Calculated properties

| formula | space group | functional | maximum long-time d-shell magnetic moment in the paramagnetic phase [Bohr magnetons] | largest instantaneous d-shell moment m_inst [Bohr magnetons] | mass enhancement factor |
|---|---|---|---|---|---|
| ZrMn6GaSi5 | P-6m2 | PBEsol+DMFT | 1.466 | 2.364 | 3.259 |